Calculated properties

transition-state theory on HSE06-D3(BJ)//r2SCAN+rVV10 gives the reaction O-H* + O-Ti(C5H5)(NMe2)2* → (O)2Ti(C5H5)(NMe2)* + HNMe2 (later ligand exchange; following O-H* + TiCp(NMe2)3 → O-Ti(C5H5)(NMe2)2* + HNMe2; the grafted Ti is bonded to one O of the surface) on OH-terminated amorphous SiO2 (4.1 OH nm⁻²) (1.45 nm² cell) (remark: r2SCAN+rVV10 missed its lab check on barriers; one patch of a glass that a learned potential made) a lg(k/s⁻¹) for passage through the transition state at 100 °C of 9.2, a lg(k/s⁻¹) for passage through the transition state at 200 °C of 9.9, a lg(k/s⁻¹) for passage through the transition state at 300 °C of 10.4 and a lg(k/s⁻¹) for passage through the transition state at 400 °C of 10.7.